Calculated properties

Within r2SCAN, an O atom (bonded to 1 In, 1 Ga and 1 Zn; 2.73 Å from the defect) at interstitial H (charge +1; as a hydroxyl; nearest metals Zn at 2.2 Å, Zn at 2.5 Å, In at 2.6 Å, In at 2.8 Å and In at 2.8 Å) in amorphous multicomponent oxide with In, Ga and Zn cations in a mole ratio of 1:1:2 (remark: such values missed their lab check; a learned potential made the glass) is found to have a quadrupole coupling C_Q of ¹⁷O of 4.21 MHz and a field-gradient asymmetry η of 0.26.

MeOH adsorbed on bare Ge(100), with buckled dimers (p(2×2)) (0.78 intact molecules per nm²) was studied in RPA@PBEsol//r2SCAN+rVV10 (remark: this method missed its lab check), where its adsorption energy (negative if bound) equals -0.71 eV.

the aqueous reaction of HF2⁻ and NH4⁺ with Si(OH)3-NHSiH3 (a model cluster for Si3N4) that breaks the Si–N bond (with 3 extra water molecules treated explicitly, 1 mol L⁻¹ preassembled etchant, via an associative pathway) was studied in PBE0-D3(BJ)/SMD//B3LYP-D4 (remark: this method missed its lab check; in ωB97M-V/SMD it lies below a neighboring minimum, so is no barrier from that side), where its Gibbs energy of the third transition state relative to the separated reactants (Si-N breaks, 25 °C) equals -0.8 kJ/mol.

The etch step (*O)3Si(OCH3) + H2O(g) → (*O)3Si(OH) + CH3OH(g) (H2O replacing OCH3) on (101)-oriented α-cristobalite SiO2 with 4.9 single surface silanol groups per square nanometer (1.63 nm² surface cell) was studied in RPBE//r2SCAN+rVV10 (remark: not checked against measurements), where its adsorption energy before reaction (negative if bound) equals -0.35 eV, its reaction energy (from the separated reactants to the separated products) equals -0.11 eV, its reaction energy (from the separated reactants to the separated products, at the best site found) equals -0.09 eV, its reaction energy (from the separated reactants to the adsorbed products, before desorption) equals -0.34 eV and its desorption energy of the gaseous product equals 0.23 eV.

the aqueous equilibrium [AsO2(HO2)2]⁻ + H2O2 + H2O ⇌ [As(HO2)3(OH)3]⁻ (ligand, in any protonation state: peroxide) was studied in PBE0-D3(BJ)/SMD//B3LYP-D4 with no outer waters (remark: not checked against measurements, and ωB97M-V/SMD's mean absolute error on binding constants is 8.1 log units), where its log10 of the equilibrium constant at 25 °C equals -3.7.

Within r2SCAN+rVV10, the reaction RuO4 → RuO3* + O* at a full inhibitor layer of butylphosphonic acid (bound by BuPO3H2 → PC4H10O3* + ½ H2; 5.4 per nm²) on clean Cu(111) (1.48 nm² supercell) (remark: not checked against measurements; the inhibitors move aside, over an unknown barrier) is found to have a reaction energy (from the separated reactants to the adsorbed products) of 0.49 eV.

Within HSE06, the V_N–H_i pair in β-Si3N4 (charge -1, spin 1/2, on the N site with 3 Si at a mean 1.74 Å, about C1 symmetry, nucleus: Si with 1 H at 1.71 Å and 3 N at 1.77 to 1.81 Å, 2.93 Å from the atom with the most spin) (remark: this charge is never the stable one; the isotropic part lacks core polarization) is found to have a principal ²⁹Si hyperfine value (smallest in size) of -415 MHz, a principal ²⁹Si hyperfine value (middle in size) of -420 MHz and a principal ²⁹Si hyperfine value (largest in size) of -481 MHz.

the aqueous cleavage of the Si-H bond of Si(GeH3)F2-H (a cluster model of SiGe) by HF2⁻ (3 further explicit waters, etchant at 1 mol/L, associative path) was studied in PBE0-D3(BJ)/SMD//B3LYP-D4 (remark: this method missed its lab check), where its Gibbs energy barrier at 25 °C (largest rise from the reactants or any minimum reached first) equals 30.6 kJ/mol and its log10 of the Eyring rate per bond in s⁻¹ (25 °C, 1 mol/L of etchant) equals 7.4.